Calculated properties

crystal, space group, theory, result
InGa2Sn2, P4/mbm, r2SCAN meta-GGA, shortest Ga–Sn distance 2.96 Å; shortest In–Ga distance 3.24 Å
SrNiIn2, Cmcm, r2SCAN meta-GGA, shortest Ni–In distance 2.52 Å; shortest Sr–In distance 3.46 Å
C8H34Co4N4O18P6, "P-1, no. 2", r²SCAN+rVV10, shortest N–H distance 1.03 Å; shortest H–C distance 1.09 Å; shortest H–P distance 1.41 Å; shortest P–O distance 1.52 Å; shortest Co–O distance 1.93 Å
C12H20CuN10O6, "P-1, no. 2", r²SCAN+rVV10, shortest N–H distance 1.01 Å; shortest C–H distance 1.08 Å; shortest O–N distance 1.23 Å; shortest C–N distance 1.30 Å; shortest N–N bond length 1.37 Å; shortest Cu–N distance 1.94 Å
BaSb2Se4, Cc, r²SCAN+rVV10, shortest Sb–Se distance 2.60 Å; shortest Ba–Se distance 3.21 Å
FeNiCu, P4/nmm, r2SCAN meta-GGA, shortest Fe–Ni distance 2.49 Å; shortest Cu–Cu bond length 2.50 Å
RaW(PO4)2, "C2/m, no. 12", r²SCAN+U, shortest P–O distance 1.51 Å; shortest W–O distance 1.97 Å; shortest Ra–O distance 2.87 Å
Pd2AuGa, P4/mmm, r2SCAN meta-GGA, shortest Pd–Au distance 2.77 Å; shortest Pd–Ga distance 2.77 Å
Sr12Au5N2, "C2/m, no. 12", r2SCAN meta-GGA, shortest Sr–N distance 2.61 Å; shortest Sr–Au distance 3.15 Å
MgMnWO6, P42nm, r²SCAN+U, shortest W–O distance 1.89 Å; shortest Mn–O distance 1.90 Å; shortest Mg–O distance 2.02 Å
Sr2Mg5Ga3, Cmc21, r2SCAN meta-GGA, shortest Mg–Ga distance 2.77 Å; shortest Sr–Ga distance 3.23 Å
Mg5Pt6Sb, "Immm, no. 71", r2SCAN meta-GGA, shortest Mg–Pt distance 2.72 Å; shortest Pt–Sb distance 2.79 Å
Mg6ZnFeO8, "Cmmm, no. 65", r²SCAN+U, shortest Zn–O distance 2.09 Å; shortest Fe–O distance 2.11 Å; shortest Mg–O distance 2.11 Å
Ba3Ir4In4, "I-43m, no. 217", r2SCAN meta-GGA, shortest Ir–In distance 2.64 Å; shortest Ba–In distance 3.42 Å
RbAgZrSe2S, P21/m, r²SCAN+rVV10, shortest Ag–Se distance 2.59 Å; shortest Zr–S distance 2.61 Å; shortest Zr–Se distance 2.66 Å; shortest Rb–S distance 3.32 Å
LaCo9Si4, "I4/mcm, no. 140", r2SCAN meta-GGA, shortest Co–Co bond length 2.28 Å; shortest Co–Si distance 2.32 Å; shortest La–Co distance 3.15 Å